Calculated properties

An In atom (neighbours O at 2.06, 2.10 and 2.16 Å; nearest metal In at 3.28 Å; 2.38 Å from the defect) with the most spin in its sphere at an O vacancy (charge +1; the missing O was bonded to 3 In and 1 Ga; nearest metals Ga at 2.2 Å, In at 2.3 Å, In at 2.4 Å, In at 2.8 Å and In at 3.0 Å) in amorphous InGaZnO4 of low density (5.53 g/cm³) was studied in r2SCAN meta-GGA (remark: not checked against measurements; a learned potential made the glass; this method's Ga and In couplings were 30 to 70% too small in two measured radicals; the isotropic part lacks core polarization; this form is never the stable one in HSE06), where its isotropic ¹¹⁵In hyperfine coupling equals 5171 MHz, its principal ¹¹⁵In hyperfine value (smallest in size) equals 5068 MHz, its principal ¹¹⁵In hyperfine value (middle in size) equals 5073 MHz and its principal ¹¹⁵In hyperfine value (largest in size) equals 5371 MHz.